Simulation summary

crystal & space group & case & method & result \\
\hline
wolframite-type ScTaO4 & P2/c & - & HSE06 & calculated widest gap near the Fermi level 5.830 eV; calculated gap between filled and empty levels 5.830 eV \\
ordered InTe$_{0.5}$Se$_{0.5}$ & Pmn2$_1$ & ultrathin sheet, 2 layers thick & rev-vdW-DF2 & hole mass (harmonic mean over directions) 1.617 m_e \\